Simulation summary

When silver cadmium aluminum sulfide (AgCd<sub>2</sub>AlS<sub>4</sub>) in I-42m, tetragonal is calculated with hybrid DFT (HSE06), the a-axis lattice thermal conductivity at 300 K (BTE, HSE06) is 2.89 W/(m·K), the HSE06-BTE κ<sub>l</sub> ∥ b at 300 K is 2.89 W/(m·K), the lattice thermal cond. κ<sub>latt</sub> ∥ c (T = 300 K, HSE06, Boltzmann eq.) is 2.77 W/(m·K), the Λ at κ<sub>cum</sub>/κ<sub>L</sub> = 0.5 (HSE06 phonon BTE, 300 K) is 117.9 nm, the direction-averaged LTC in the isotopically pure limit at 300 K (phonon BTE at the HSE06 level) is 2.87 W/(m·K) and the four-phonon scattering rate normalized to the total rate for heat-carrying phonons at 300 K (BTE at the HSE06 level) is 25.0 %.
We ran hybrid DFT (HSE06) on LuOF in P2<sub>1</sub>/c, monoclinic and found that its a-axis lattice thermal conductivity at 300 K (BTE, HSE06) is 5.30 W/(m·K), its HSE06-BTE κ<sub>l</sub> ∥ b at 300 K is 7.29 W/(m·K), its lattice thermal cond. κ<sub>latt</sub> ∥ c (T = 300 K, HSE06, Boltzmann eq.) is 8.59 W/(m·K), its Λ at κ<sub>cum</sub>/κ<sub>L</sub> = 0.5 (HSE06 phonon BTE, 300 K) is 29.9 nm, its direction-averaged LTC in the isotopically pure limit at 300 K (phonon BTE at the HSE06 level) is 7.13 W/(m·K) and its four-phonon scattering rate normalized to the total rate for heat-carrying phonons at 300 K (BTE at the HSE06 level) is 6.4 %.
We ran hybrid DFT (HSE06) on rubidium manganese telluride (Rb<sub>2</sub>Mn<sub>3</sub>Te<sub>4</sub>) in Ibam, orthorhombic (remark: without scattering by spins) and found that its a-axis lattice thermal conductivity at 300 K (BTE, HSE06) is 0.68 W/(m·K), its HSE06-BTE κ<sub>l</sub> ∥ b at 300 K is 0.60 W/(m·K), its lattice thermal cond. κ<sub>latt</sub> ∥ c (T = 300 K, HSE06, Boltzmann eq.) is 0.36 W/(m·K), its direction-averaged LTC in the isotopically pure limit at 300 K (phonon BTE at the HSE06 level) is 0.55 W/(m·K) and its maximum directional lattice thermal conductivity κ<sub>lat</sub> at T = 300 K (BTE with HSE06 force constants) is 0.68 W/(m·K).
We ran hybrid DFT (HSE06) on lithium magnesium cadmium phosphide (Li<sub>2</sub>MgCdP<sub>2</sub>) in P-4m2, tetragonal and found that its a-axis lattice thermal conductivity at 300 K (BTE, HSE06) is 3.94 W/(m·K), its HSE06-BTE κ<sub>l</sub> ∥ b at 300 K is 3.94 W/(m·K), its lattice thermal cond. κ<sub>latt</sub> ∥ c (T = 300 K, HSE06, Boltzmann eq.) is 3.14 W/(m·K), its Λ at κ<sub>cum</sub>/κ<sub>L</sub> = 0.5 (HSE06 phonon BTE, 300 K) is 43.2 nm, its direction-averaged LTC in the isotopically pure limit at 300 K (phonon BTE at the HSE06 level) is 3.74 W/(m·K) and its four-phonon scattering rate normalized to the total rate for heat-carrying phonons at 300 K (BTE at the HSE06 level) is 5.0 %.
We ran hybrid DFT (HSE06) on h-InMnO<sub>3</sub> in P6<sub>3</sub>cm, hexagonal (remark: without scattering by spins) and found that its a-axis lattice thermal conductivity at 300 K (BTE, HSE06) is 4.55 W/(m·K), its HSE06-BTE κ<sub>l</sub> ∥ b at 300 K is 4.55 W/(m·K), its lattice thermal cond. κ<sub>latt</sub> ∥ c (T = 300 K, HSE06, Boltzmann eq.) is 6.55 W/(m·K), its direction-averaged LTC in the isotopically pure limit at 300 K (phonon BTE at the HSE06 level) is 5.23 W/(m·K) and its maximum directional lattice thermal conductivity κ<sub>lat</sub> at T = 300 K (BTE with HSE06 force constants) is 6.55 W/(m·K).
When gallium aluminum antimonide (GaAl<sub>4</sub>Sb<sub>5</sub>) in Imm2, orthorhombic is calculated with hybrid DFT (HSE06), the a-axis lattice thermal conductivity at 300 K (BTE, HSE06) is 44.99 W/(m·K), the HSE06-BTE κ<sub>l</sub> ∥ b at 300 K is 34.11 W/(m·K), the lattice thermal cond. κ<sub>latt</sub> ∥ c (T = 300 K, HSE06, Boltzmann eq.) is 39.53 W/(m·K), the Λ at κ<sub>cum</sub>/κ<sub>L</sub> = 0.5 (HSE06 phonon BTE, 300 K) is 750.8 nm, the direction-averaged LTC in the isotopically pure limit at 300 K (phonon BTE at the HSE06 level) is 40.40 W/(m·K) and the four-phonon scattering rate normalized to the total rate for heat-carrying phonons at 300 K (BTE at the HSE06 level) is 14.6 %.
When Na2MoO4 in Fd-3m is calculated with hybrid DFT (HSE06), the a-axis lattice thermal conductivity at 300 K (BTE, HSE06) is 1.99 W/(m·K), the HSE06-BTE κ<sub>l</sub> ∥ b at 300 K is 1.99 W/(m·K), the lattice thermal cond. κ<sub>latt</sub> ∥ c (T = 300 K, HSE06, Boltzmann eq.) is 1.99 W/(m·K), the Λ at κ<sub>cum</sub>/κ<sub>L</sub> = 0.5 (HSE06 phonon BTE, 300 K) is 8.1 nm, the direction-averaged LTC in the isotopically pure limit at 300 K (phonon BTE at the HSE06 level) is 2.05 W/(m·K) and the four-phonon scattering rate normalized to the total rate for heat-carrying phonons at 300 K (BTE at the HSE06 level) is 16.1 %.
When Sr2Mn2O5 in Pbam is calculated with hybrid DFT (HSE06) (remark: without scattering by spins), the a-axis lattice thermal conductivity at 300 K (BTE, HSE06) is 4.33 W/(m·K), the HSE06-BTE κ<sub>l</sub> ∥ b at 300 K is 4.01 W/(m·K), the lattice thermal cond. κ<sub>latt</sub> ∥ c (T = 300 K, HSE06, Boltzmann eq.) is 6.24 W/(m·K), the direction-averaged LTC in the isotopically pure limit at 300 K (phonon BTE at the HSE06 level) is 4.88 W/(m·K) and the maximum directional lattice thermal conductivity κ<sub>lat</sub> at T = 300 K (BTE with HSE06 force constants) is 6.24 W/(m·K).